formula	case	theory	remark	dissociation energy at 0 K [eV]
the gas-phase dissociation CF3CH2OCF2CHF2⁺ → CHF2CF2O + CF3CH2⁺ (rearranged)	parent molecule: 1,1,2,2-tetrafluoroethyl 2,2,2-trifluoroethyl ether	ωB97M-V//ωB97X-D3(BJ)	not checked against measurements	1.72
gas-phase dissociation InBr3(PMe3)⁻ → InBr3⁻ + PMe3	-	ωB97M-V//ωB97X-D3(BJ)	not checked against measurements	0.48
Sb(SiH3)⁺ → Sb⁺ + SiH3 (gas phase)	-	ωB97M-V//ωB97X-D3(BJ)	not checked against measurements; an atom's spin-orbit lowering may be too small	2.65
gas-phase dissociation BCl(OH2)⁻ → B(OH2)⁻ (as loosely held pieces) + Cl	-	ωB97M-V//ωB97X-D3(BJ)	not checked against measurements; the ion is at best metastable	-0.25